| Crystal | Space group | Method | Remark | Result |
|---|---|---|---|---|
| Ag3C3N3Te2S | Cm | DFT (PBEsol) | doubtful: it relaxed to a cell whose proportions differ from the given one's by over 8% | hole mass (harmonic mean over directions) 0.464 m_e; shear modulus (Hill average) 7.42 GPa; Young's modulus (Hill average) 20.47 GPa; highest zone-centre vibration of the computed cell 2158 cm⁻¹; energy of mixing from AgCNS and AgCNTe in the R3m structure 3.639 meV/atom; Poisson's ratio (Hill average) 0.380 |
| ordered LuAl0.5In0.5O3 | P21/c | r2SCAN meta-GGA | doubtful | hole mass (harmonic mean over directions) 2.621 m_e |